DFT results

Crystal; Space group; Case; Method; Remark; Result
Au5ZnGa(31-1) slab; Cm; slab: large; RPBE; relaxed again to a b axis 8% longer than its try's; "O adsorption energy (RPBE) 0.842 eV; energy of adsorption of OOH (GGA-RPBE) 3.59 eV; O adsorption energy minus OOH adsorption energy (RPBE) -2.75 eV"
SmPt2Zn3; P6/mmm; -; RPBE; −1.88 eV on another face; O adsorption energy (RPBE) -2.34 eV
D0a NbPt3(100) slab; -; slab: large; RPBE; -; O adsorption energy (RPBE) -0.65 eV
Pd16S7(111) slab; I-43m; -; RPBE; -; "O adsorption energy (RPBE) 1.48 eV; energy of adsorption of OH (GGA-RPBE) 0.56 eV; O adsorption energy minus OH adsorption energy (RPBE) 0.92 eV"
Sr3Au2Zn3(010) slab; Cmcm; -; RPBE; -; "O adsorption energy (RPBE) -1.40 eV; C adsorption energy (RPBE) 3.30 eV; DFT-RPBE ΔΔE_ads(C − O) 4.70 eV"
ScTaRu2(110) slab; Fm-3m; -; RPBE; -; O adsorption energy (RPBE) -1.89 eV
TaNb8(110) slab; I4/mmm; -; RPBE; -; O adsorption energy (RPBE) -2.056 eV
TiTaC2; R-3m; (10-14) surface, slab: large; RPBE; -; O adsorption energy (RPBE) 0.59 eV
D023 zirconium trialuminide(114) slab; I4/mmm; -; RPBE; -; O adsorption energy (RPBE) -1.814 eV
La2AlGe(001) slab; Amm2; -; RPBE; -; "O adsorption energy (RPBE) -1.90 eV; energy of adsorption of CO (GGA-RPBE) -1.34 eV; O adsorption energy minus CO adsorption energy (RPBE) -0.56 eV"
PdPtTe3(0001) slab; R-3m; -; RPBE; -; "O adsorption energy (RPBE) 2.299 eV; energy of adsorption of OOH (GGA-RPBE) 4.57 eV; O adsorption energy minus OOH adsorption energy (RPBE) -2.27 eV"
tetragonal dimanganese boride(211) slab; I4/mcm; -; RPBE; -; "O adsorption energy (RPBE) -1.16 eV; N adsorption energy (RPBE) -1.19 eV; DFT-RPBE ΔΔE_ads(N − O) -0.038 eV"
Y2AgHg(110) slab; Fm-3m; -; RPBE; -; O adsorption energy (RPBE) -2.648 eV
ScNi6Ge4; R-3m; (0001) surface; RPBE; -; "O adsorption energy (RPBE) 0.23 eV; energy of adsorption of CO (GGA-RPBE) -0.78 eV; O adsorption energy minus CO adsorption energy (RPBE) 1.00 eV"
PdAu2; C2/m; -; RPBE; -; "O adsorption energy (RPBE) 2.13 eV; energy of adsorption of CO (GGA-RPBE) -1.17 eV; O adsorption energy minus CO adsorption energy (RPBE) 3.303 eV"
CsCl-type RhGa(110) slab; -; -; RPBE; -; "O adsorption energy (RPBE) 1.03 eV; energy of adsorption of CO (GGA-RPBE) -1.38 eV; O adsorption energy minus CO adsorption energy (RPBE) 2.406 eV"
Ti5VCo4(110) slab; P4/mmm; -; RPBE; -; "O adsorption energy (RPBE) -2.73 eV; energy of adsorption of CO (GGA-RPBE) -2.81 eV; O adsorption energy minus CO adsorption energy (RPBE) 0.09 eV"
Ta5Mo4Co; P4/mmm; (001) surface; RPBE; -; O adsorption energy (RPBE) -1.741 eV
FeRh4(121) slab; I4/m; -; RPBE; -; "O adsorption energy (RPBE) 0.34 eV; C adsorption energy (RPBE) 1.53 eV; DFT-RPBE ΔΔE_ads(C − O) 1.196 eV"
MnFeGa(210) slab; Pnma; -; RPBE; -; O adsorption energy (RPBE) -0.433 eV
fcc palladium(111) slab; -; -; RPBE; -; "O adsorption energy (RPBE) 1.359 eV; energy of adsorption of OOH (GGA-RPBE) 4.08 eV; O adsorption energy minus OOH adsorption energy (RPBE) -2.72 eV"
chalcopyrite LiInTe2; I-42d; (110) surface; RPBE; -; "O adsorption energy (RPBE) 1.16 eV; energy of adsorption of CO (GGA-RPBE) -0.20 eV; O adsorption energy minus CO adsorption energy (RPBE) 1.36 eV"
LaPd2Al2; P4/nmm; -; RPBE; −2.09 eV on another face; O adsorption energy (RPBE) -2.352 eV
K2GeAs2(010) slab; Ibam; -; RPBE; relaxed again to a volume 12% larger than its try's; "O adsorption energy (RPBE) 0.43 eV; energy of adsorption of CO (GGA-RPBE) -0.13 eV; O adsorption energy minus CO adsorption energy (RPBE) 0.56 eV"
PdRhO2 delafossite(01-12) slab; -; -; RPBE; -; "O adsorption energy (RPBE) 2.26 eV; Cl adsorption energy (RPBE) -0.40 eV; DFT-RPBE ΔΔE_ads(O − Cl) 2.67 eV"
Sc5SiTe4; I4/m; (001) surface; RPBE; -; "O adsorption energy (RPBE) -1.31 eV; energy of adsorption of OH (GGA-RPBE) -1.19 eV; O adsorption energy minus OH adsorption energy (RPBE) -0.13 eV"
Mn24Fe5(001) slab; Fmm2; -; RPBE; relaxed again into space group I-43m, with a volume 17% smaller than its try's; "O adsorption energy (RPBE) -1.42 eV; C adsorption energy (RPBE) 0.98 eV; DFT-RPBE ΔΔE_ads(C − O) 2.39 eV"
SnSb3(10-14) slab; R-3m; -; RPBE; relaxed again to a volume 9% larger than its try's; O adsorption energy (RPBE) 0.93 eV
Zr2Fe3Al(11-20) slab; P63/mmc; slab: large; RPBE; -; O adsorption energy (RPBE) -2.412 eV
GaHf3N2(0001) slab; P63/mmc; slab: large; RPBE; -; O adsorption energy (RPBE) -3.29 eV
Co5Al4Si(110) slab; P4/mmm; -; RPBE; -; "O adsorption energy (RPBE) -0.42 eV; C adsorption energy (RPBE) 1.68 eV; DFT-RPBE ΔΔE_ads(C − O) 2.103 eV"
Co3Al2B2(061) slab; Cmmm; -; RPBE; -; O adsorption energy (RPBE) -0.771 eV